First-principles data

Formula & Theory & Transition-state Rh–C bond length for the bond being broken [Å] & Magnitude of the imaginary vibrational wavenumber at the saddle point, slab kept rigid [1/cm] & net adsorbate charge at the transition state from Bader analysis [e] & ΔZPE‡ (forward) [eV] \\
\hline
reaction Rh(C2H4)(Cp)* → Rh(Cp)* + C2H4* on Rh(211) & rev-vdW-DF2 & 2.33 & 82 & -0.21 & -0.11 \\
reaction Rh(C2H4)(Cp)* → Rh(C2H4)* + (Cp)* on Al/Rh-terminated RhAl(110) & rev-vdW-DF2 & 2.98 & 83 & -1.28 & -0.05 \\